## Sb-doped SnO₂ (P42/mnm, 3.12% of Sn sites substituted, 8.6×10²⁰ cm⁻³), periodic array of neutral dopants, at the undoped r2SCAN lattice, no spin-orbit coupling
HSE06 on r²SCAN geometries results
remark: this method missed its lab check
calculated energy gap change of the dopant-free host with an equal number of excess electrons in a homogeneous neutralizing background: -0.086 eV
optical bandgap increase of the undoped host with as many excess electrons in a homogeneous neutralizing background: 1.238 eV
electron optical effective mass (undoped host, same electron concentration, jellium background): 0.354 m_e
unscreened free-carrier plasma energy of the undoped crystal with as many electrons and a uniform neutralising background: 1.83 eV

## Sn-substituted GaN (P63mc, Ga-site dopant fraction 6.25%, dopant concentration 2.7×10²¹ cm⁻³), periodic array of neutral dopants, at the undoped r2SCAN lattice, no spin-orbit coupling
TASK on r²SCAN geometries results
remark: the same calculation in HSE06 missed its lab check
calculated energy gap change of the dopant-free host with an equal number of excess electrons in a homogeneous neutralizing background: -0.101 eV
optical bandgap increase of the undoped host with as many excess electrons in a homogeneous neutralizing background: 2.148 eV
electron optical effective mass (undoped host, same electron concentration, jellium background): 0.601 m_e
unscreened free-carrier plasma energy of the undoped crystal with as many electrons and a uniform neutralising background: 2.51 eV

## F-43m InAs host with magnesium incorporated at 3.7% of the indium lattice positions (6.6×10²⁰ cm⁻³), periodic array of neutral dopants, at the undoped r2SCAN+rVV10 lattice, no spin-orbit coupling
TASK on r²SCAN geometries results
remark: the same calculation in HSE06 missed its lab check
calculated change in Eg on adding as many holes to the undoped host in jellium: 0.014 eV
upward shift of the absorption onset energy (pristine host, same hole density, uniform neutralising background): 0.416 eV
optical effective mass for the same hole doping modelled by a uniform neutralising background instead of dopants: 0.467 m_e
unscreened ħω_p (undoped host, same hole concentration in jellium): 1.39 eV

## Si₃Ge (P-4m2) doped with indium to 7.5×10²⁰ cm⁻³ (6.25% of the germanium sites), ordered alloy, periodic array of neutral dopants, at the undoped r2SCAN lattice, no spin-orbit coupling
HSE06 on r²SCAN geometries results
remark: this method missed its lab check
calculated change in Eg on adding as many holes to the undoped host in jellium: -0.022 eV
optical effective mass for the same hole doping modelled by a uniform neutralising background instead of dopants: 0.343 m_e
unscreened ħω_p (undoped host, same hole concentration in jellium): 1.74 eV

## F-43m GaAs host with germanium incorporated at 3.7% of the arsenic lattice positions (8.1×10²⁰ cm⁻³), periodic array of neutral dopants, at the undoped r2SCAN lattice, no spin-orbit coupling
HSE06 on r²SCAN geometries results
remark: this method missed its lab check
calculated change in Eg on adding as many holes to the undoped host in jellium: -0.024 eV
upward shift of the absorption onset energy (pristine host, same hole density, uniform neutralising background): 0.465 eV
optical effective mass for the same hole doping modelled by a uniform neutralising background instead of dopants: 0.404 m_e
unscreened ħω_p (undoped host, same hole concentration in jellium): 1.67 eV

## Si3Ge (P-4m2) with As on 4.17% of the Si sites (1.5×10²¹ cm⁻³), ordered alloy, periodic array of neutral dopants, site beside 2 Si and 2 Ge, at the undoped r2SCAN lattice, site symmetry mm2, no spin-orbit coupling
LAK on r²SCAN geometries results
remark: the same calculation in HSE06 missed its lab check; another form is close in energy, and other methods may prefer it
calculated energy gap change of the dopant-free host with an equal number of excess electrons in a homogeneous neutralizing background: 0.001 eV

## heavily magnesium-doped InAs (F-43m, 1.1×10²¹ dopant atoms/cm³ on 6.25% of the indium sites), periodic array of neutral dopants, at the undoped r2SCAN+rVV10 lattice, no spin-orbit coupling
LAK on r²SCAN geometries results
remark: the same calculation in HSE06 missed its lab check
calculated change in Eg on adding as many holes to the undoped host in jellium: 0.009 eV
upward shift of the absorption onset energy (pristine host, same hole density, uniform neutralising background): 0.541 eV
optical effective mass for the same hole doping modelled by a uniform neutralising background instead of dopants: 0.521 m_e
unscreened ħω_p (undoped host, same hole concentration in jellium): 1.72 eV

## tellurium-doped silicon (Fd-3m) with a substitutional dopant concentration of 9.2×10²⁰ cm⁻³ (1.85 at.%), periodic array of neutral dopants, at the undoped r2SCAN lattice, no spin-orbit coupling
HSE06 on r²SCAN geometries results
remark: this method missed its lab check
calculated energy gap change of the dopant-free host with an equal number of excess electrons in a homogeneous neutralizing background: -0.061 eV
electron optical effective mass (undoped host, same electron concentration, jellium background): 0.355 m_e
unscreened free-carrier plasma energy of the undoped crystal with as many electrons and a uniform neutralising background: 2.67 eV

## Si3Ge (P-4m2) with Bi on 12.5% of the Ge sites (1.5×10²¹ cm⁻³), ordered alloy, periodic array of neutral dopants, at the undoped r2SCAN lattice, no spin-orbit coupling
r²SCAN results
remark: the same calculation in HSE06 missed its lab check
calculated energy gap change of the dopant-free host with an equal number of excess electrons in a homogeneous neutralizing background: -0.006 eV

## Si₃Ge (P-4m2) doped with indium to 7.5×10²⁰ cm⁻³ (2.08% of the silicon sites), ordered alloy, periodic array of neutral dopants, site beside 2 Si and 2 Ge, at the undoped r2SCAN lattice, site symmetry mm2, no spin-orbit coupling
TASK on r²SCAN geometries results
remark: the same calculation in HSE06 missed its lab check; another form is close in energy, and other methods may prefer it
calculated change in Eg on adding as many holes to the undoped host in jellium: 0.017 eV
optical effective mass for the same hole doping modelled by a uniform neutralising background instead of dopants: 0.316 m_e
unscreened ħω_p (undoped host, same hole concentration in jellium): 1.81 eV

## heavily arsenic-doped 4H-SiC (P6_3mc) with 0.781% carbon-site substitution (3.8×10²⁰ cm⁻³), periodic array of neutral dopants, site beside 4 Si (hexagonal), at the undoped r2SCAN lattice, site symmetry 3m, no spin-orbit coupling
LAK on r²SCAN geometries results
remark: the same calculation in HSE06 missed its lab check; another form is close in energy, and other methods may prefer it
calculated energy gap change of the dopant-free host with an equal number of excess electrons in a homogeneous neutralizing background: -0.009 eV
electron optical effective mass (undoped host, same electron concentration, jellium background): 0.421 m_e
unscreened free-carrier plasma energy of the undoped crystal with as many electrons and a uniform neutralising background: 1.11 eV

## heavily antimony-doped 3C-SiC (F-43m, doping concentration 1.8×10²¹ cm⁻³, 3.7% Si-site substitution), periodic array of neutral dopants, at the undoped r2SCAN lattice, no spin-orbit coupling
LAK on r²SCAN geometries results
remark: the same calculation in HSE06 missed its lab check
calculated energy gap change of the dopant-free host with an equal number of excess electrons in a homogeneous neutralizing background: -0.060 eV
electron optical effective mass (undoped host, same electron concentration, jellium background): 0.385 m_e
unscreened free-carrier plasma energy of the undoped crystal with as many electrons and a uniform neutralising background: 2.53 eV

## SnO2 (P42/mnm) with W on 2.08% of the Sn sites (5.7×10²⁰ cm⁻³), periodic array of neutral dopants, at the undoped r2SCAN lattice, no spin-orbit coupling
LAK on r²SCAN geometries results
remark: the same calculation in HSE06 missed its lab check
calculated energy gap change of the dopant-free host with an equal number of excess electrons in a homogeneous neutralizing background: -0.001 eV
optical bandgap increase of the undoped host with as many excess electrons in a homogeneous neutralizing background: 0.991 eV
electron optical effective mass (undoped host, same electron concentration, jellium background): 0.350 m_e
unscreened free-carrier plasma energy of the undoped crystal with as many electrons and a uniform neutralising background: 1.50 eV

## 4H-SiC:P (P63mc, [P] = 1.0×10²¹ cm⁻³, 2.08% of C sites), periodic array of neutral dopants, site beside 4 Si (hexagonal), at the undoped r2SCAN lattice, site symmetry 3m, no spin-orbit coupling
r²SCAN results
remark: the same calculation in HSE06 missed its lab check; another form is close in energy, and other methods may prefer it
calculated energy gap change of the dopant-free host with an equal number of excess electrons in a homogeneous neutralizing background: -0.009 eV
electron optical effective mass (undoped host, same electron concentration, jellium background): 0.429 m_e
unscreened free-carrier plasma energy of the undoped crystal with as many electrons and a uniform neutralising background: 1.80 eV

## ZnO:Ge (P6₃mc) with [Ge] = 8.8×10²⁰ cm⁻³ (2.08% of Zn sites), periodic array of neutral dopants, at the undoped r2SCAN lattice, no spin-orbit coupling
r²SCAN results
remark: the same calculation in HSE06 missed its lab check
calculated energy gap change of the dopant-free host with an equal number of excess electrons in a homogeneous neutralizing background: -0.037 eV
optical bandgap increase of the undoped host with as many excess electrons in a homogeneous neutralizing background: 1.621 eV
electron optical effective mass (undoped host, same electron concentration, jellium background): 0.522 m_e
unscreened free-carrier plasma energy of the undoped crystal with as many electrons and a uniform neutralising background: 2.16 eV

## SiGe (F-43m) with Al on 0.926% of the Si sites (2.2×10²⁰ cm⁻³), ordered alloy, periodic array of neutral dopants, at the undoped r2SCAN lattice, no spin-orbit coupling
r²SCAN results
remark: the same calculation in HSE06 missed its lab check
calculated change in Eg on adding as many holes to the undoped host in jellium: 0.005 eV
optical effective mass for the same hole doping modelled by a uniform neutralising background instead of dopants: 0.288 m_e
unscreened ħω_p (undoped host, same hole concentration in jellium): 1.02 eV